According to PET-OMAD-S (machine-learned potential), C2 Se1 Sn1 Ti4 [No. 187] has a formation energy of -1.0 eV/atom.
At the HSE06 level, Cr1 Hf8 [No. 139] (remark: doubtful: it includes the strain energy of another functional's geometry) shows a formation energy of 0.4 eV/atom.
In the lab, Ca1 F6 Si1 (tetragonal) shows a formation enthalpy of -2824 kJ/mol, or -3.659 eV/atom (298.15 K). At the PBEsol level, Ca1 F6 Si1 [No. 148] shows a formation energy of -3.5 eV/atom.
At the PET-OMat-S (machine-learned potential) level, Co1 Ni4 Sn3 Y2 [No. 115] shows a formation energy of -0.4 eV/atom.
According to PBEsol, Ag1 Au4 Pd1 Sn2 [No. 6] (Pm-ordered, unlike-pair fraction 67%) has a formation energy of -0.1 eV/atom.
At the MACE-MPA-0 (machine-learned potential) level, Hg1 Mg2 S4 Zn1 [No. 8] shows a formation energy of -0.9 eV/atom.
According to TM, Ir3WO8 [Immm] (remark: doubtful: it includes the strain energy of another functional's geometry) has a formation energy of -1.1 eV/atom.
At the PET-OMat-S (machine-learned potential) level, Nb1 V5 W4 [No. 123] shows a formation energy of 0.0 eV/atom.
According to PBEsol, Ca4 Hf3 O10 [No. 139] has a formation energy of -3.3 eV/atom.
According to r2SCAN, Cr1 Mo2 N4 Ru1 [No. 156] (P3m1-ordered, unlike-pair fraction 4%) has a formation energy of -0.2 eV/atom.
At the LDA level, Mo3AgO8 [C2/m] (remark: doubtful: it includes the strain energy of another functional's geometry) shows a formation energy of -1.9 eV/atom.
At the MACE-MPA-0 (machine-learned potential) level, Al1 In3 O1 [No. 221] shows a formation energy of -0.2 eV/atom.
According to MACE-MPA-0 (machine-learned potential), As1 Ga1 In3 P3 [No. 156] has a formation energy of -0.3 eV/atom.
At the PBEsol level, B2 LaIn shows a formation energy of -0.5 eV/atom.
At the SevenNet-l3i5 (machine-learned potential) level, Cr7 Mo4 Nb1 Ta2 V2 [No. 121] shows a formation energy of 0.0 eV/atom.
According to N12, Ni1 Pd4 Ru1 Si3 [No. 38] has a formation energy of -0.7 eV/atom.